Computed values

We ran r2SCAN+rVV10 on H2O adsorbed on a full inhibitor layer of 3-hexyne (bound by hexyne + H* → C6H11*; 2.8 per nm²) on model of the native oxide film on cobalt, wurtzite CoO(0001) with bridging OH at a surface density of 5.7 nm⁻² (1.40 nm² surface unit cell) (remark: includes a rearrangement of the surface) and found that its shortest adsorbate–surface O–Co distance (O of the adsorbate, Co of the surface) is 2.03 Å, its shortest adsorbate–surface H–O distance (H of the adsorbate, O of the surface) is 1.63 Å, its shortest adsorbate–surface O–H distance (O of the adsorbate, H of the surface) is 2.22 Å, its max. Δd/d0 of the molecule's O-H bonds on adsorption is 4 % and its net Bader charge of the adsorbed molecule is 0.00 e.

When MoO2Cl2 adsorbed on a full inhibitor layer of butanethiol (bound by BuSH → C4H9S* + H*; 3.6 per nm²), less one molecule per cell, on clean CoSi₂(111) terminated by a Si-Co-Si trilayer (1.10 nm² surface unit cell) is calculated with r2SCAN+rVV10, the shortest adsorbate–surface O–Co distance (O of the adsorbate, Co of the surface) is 2.01 Å, the shortest adsorbate–surface Mo–Si distance (Mo of the adsorbate, Si of the surface) is 2.51 Å, the shortest adsorbate–surface O–Si distance (O of the adsorbate, Si of the surface) is 1.66 Å, the Δz of the precursor's Mo from the undisturbed layer's top heavy atom, positive above it is -4.0 Å and the net Bader charge of the adsorbed molecule is -1.43 e.